Calculated properties

## Ti2GeSi (space group Amm2), (111) surface, ending in Ge over Ti
r2SCAN results
work function φ: 4.41 eV

## orthorhombic calcium selenogallate (CaGa2Se4) (space group Fddd, no. 70), Ga_Se, 32h site at (0.0, 0.09, 0.25)
r²SCAN with HSE06 band edges results
remark: further charges may be stable
no-phonon line energy for hole trapping by the defect in charge state -1: 1.58 eV
relaxation energy for hole capture in charge state -1: 0.43 eV
mean phonon energy ħω for hole capture at q = -1: 20 meV
Huang–Rhys factor (lower bound) for hole capture in the -1 charge state: 21.4
classical barrier for nonradiative hole capture in charge state -1: 0.77 eV
PL peak position for radiative hole capture by the -1 charge state: 1.15 eV

## orthorhombic Zn2MgS3 (space group Imm2, no. 44), Zn_Mg, optimal growth conditions for forming the defect
r²SCAN with HSE06 band edges results
formation energy (E_F = E_g/2): -0.06 eV

## orthorhombic La3B2N4 (space group Immm, no. 71), v_N^{0}, N-rich limit
r2SCAN results
E_f: 3.21 eV

## CuAlxGa1−xSe2 (x = 0.5) (space group I-42d, no. 122), disordered solid solution
HSE06 results
computed electronic band gap: 1.75 eV
lab value: undoped CuAl0.5Ga0.5Se2 (alloy): band gap 2.21 eV (single crystal, 10 K, from A exciton series, wavelength-modulated reflectivity)

## β-silicon nitride, nearest-neighbor C_Si–Mg_Si pair
PBE0 results
(0/1−) level relative to the valence band maximum: 2.42 eV
(1−/2−) level relative to the valence band maximum: 2.58 eV

## monoclinic IGZO (InGaZnO4) (space group P2/m, no. 10), nearest-neighbor Al_Zn–Ga_Zn pair, ordered mixed crystal
r2SCAN results
lowest obtained energy ΔE_min at 4.61 Å defect spacing and charge +2, measured from the closest-pair configuration: -0.07 eV
lowest obtained energy ΔE_min at 4.68 Å defect spacing and charge +2, measured from the closest-pair configuration: 0.01 eV

## rhombohedral Ni3La (space group R-3m, no. 166), (0001) slab, terminated by La over 3 Ni
r2SCAN results
work function φ: 2.31 eV

## monoclinic Sc2Se2S (space group C2/m, no. 12), Mg_Sc, Wyckoff 2d, x = 0, y = 0.5, z = 0.5, most favourable chemical potentials for this defect
r²SCAN with HSE06 band edges results
formation energy (E_F = E_g/2): 0.31 eV

## Ag2ZnSiS4 (space group Pc), Al on Zn's site
DD-RSH-CAM results
(1+/1−) level relative to the valence band maximum: 3.25 eV
(1+/1−) level's depth below the conduction band minimum: 0.29 eV

## monoclinic LaSb3Te6 (space group P2_1/m, no. 11), F_Te, Wyckoff 2e, fractional coordinates (0.6, 0.25, 0.92), defect formation energy minimized over allowed chemical potentials
r²SCAN+rVV10 with HSE06 band edges results
formation energy (E_F = E_g/2): 1.44 eV

## monoclinic Ga2Na8O7 (space group P2_1/c, no. 14), Mg_Na, Wyckoff 4e, fractional coordinates (-0.0, 0.23, 0.13), defect formation energy minimized over allowed chemical potentials
r²SCAN with HSE06 band edges results
remark: further charges may be stable
formation energy (E_F = E_g/2): -0.54 eV

## AgAl3As2Te2 (space group P-4m2), Te on As's site
DD-RSH-CAM results
(1+/1−) level relative to the valence band maximum: 1.53 eV
(1+/1−) level's depth below the conduction band minimum: 0.20 eV

## monoclinic BiSr4I5 (space group C2/m, no. 12), Fe_Sr, crystallographic site 4i, (x, y, z) = (0.5, 0, 0.76)
HSE06 results
(0/1−) level relative to the valence band maximum: 1.40 eV
(0/1−) level's depth below the conduction band minimum: 0.59 eV

## monoclinic Rb2Ga2O7B2 (space group P2_1/c, no. 14), (010) slab, terminated by O over 2 O
r2SCAN results
computed energy gap at the surface: 2.72 eV

## RbLuO2 (space group R-3m), interstitial H
r²SCAN with HSE06 band edges results
(1+/1−) level relative to the valence band maximum: 3.45 eV
(1+/1−) level's depth below the conduction band minimum: 1.57 eV

## orthorhombic-I hafnia, v_Hf
r²SCAN with HSE06 band edges results
N_unpaired (q = -4): 0.00

## cubic TiSr6O8 (space group Fm-3m, no. 225), Sr_i
r²SCAN with HSE06 band edges results
remark: further charges may be stable
N_unpaired (q = +2): 0.00
N_unpaired (q = +1): 1

## rhombohedral Al6PtLa2Si4 (space group R-3m, no. 166), (10-14) slab, terminated by Si over LaAl2
r2SCAN results
work function φ: 3.90 eV

## CaAlSiH (space group P3m1), (10-10) surface, ending in AlH over Si, from the bulk band edges
r2SCAN results
E_vac − E_VBM: 5.44 eV

## zinc-blende GaAs (space group F-43m), interstitial Ta, in the growth that favours it most
r²SCAN with HSE06 band edges results
formation energy (E_F = E_g/2): 4.45 eV

## cubic diamond (carbon), nearest-neighbor O_C–P_C pair
HSE06 results
remark: shallow levels aren't counted
most positive stable charge state: 2 e
minimum stable defect charge q: -1 e

## rhombohedral ordered Mg0.5Cd0.5Se (space group R3m, no. 160), Se_Cd
r²SCAN+rVV10 with HSE06 band edges results
remark: further charges may be stable
no-phonon line energy for hole trapping by the defect in charge state -2: 1.68 eV
relaxation energy for hole capture in charge state -2: 0.44 eV
mean phonon energy ħω for hole capture at q = -2: 23 meV
Huang–Rhys factor (lower bound) for hole capture in the -2 charge state: 18.6
classical barrier for nonradiative hole capture in charge state -2: 0.88 eV
PL peak position for radiative hole capture by the -2 charge state: 1.24 eV

## Cu2HgSiTe2Se2 (space group C2), Mg on Cu's site, in the growth that favours it most
r²SCAN+rVV10 with HSE06 band edges results
formation energy (charge +1, Fermi level at VBM): 0.48 eV
formation energy (charge 0, Fermi level at VBM): 1.31 eV

## Ti2InN0.5C0.5 (space group P6_3/mmc, no. 194), disordered solid solution
r2SCAN results
ΔH_f: -1.02 eV per atom

## BiInO3 (space group Pna21), (010) surface, ending in O over O and O
r2SCAN results
surface energy γ: 0.99 J m⁻²

## rhombohedral Zr4SrSe8 (space group R-3m, no. 166), (0001) slab, terminated by a half layer of Sr over 4 Se
r²SCAN+rVV10 results
surface energy γ: 0.43 J m⁻²

## cubic Tl3Eu (space group Pm-3m, no. 221), (110) slab, terminated by a half layer of Tl over EuTl
r2SCAN results
surface energy γ: 0.65 J m⁻²

## hexagonal lanthanum fluorocarbonate (La(CO3)F) (space group P-62m, no. 189), Ca_La
r²SCAN with HSE06 band edges results
remark: further charges may be stable; The perfect crystal gains by a distortion that a defect or a carrier set off in another calculation, so it is probably unstable at 0 K, and these numbers are for the undistorted form
N_unpaired (q = 0): 1
N_unpaired (q = -1): 0.00

## AlNbxTa1−xO4 (x = 0.9) (space group C2/m, no. 12), disordered solid solution
r2SCAN results
ΔH_f: -3.10 eV per atom

## KErO2 (space group R-3m), Ba on K's site
r²SCAN with HSE06 band edges results
remark: further charges may be stable
N_unpaired (q = +1): 0.00
N_unpaired (q = 0): 1

## monoclinic MoNbSr2O6 (space group C2/m, no. 12), (100) slab, terminated by Sr2O2 over 2 O, from the bulk band edges
HSE06 results
E_vac − E_VBM: 2.27 eV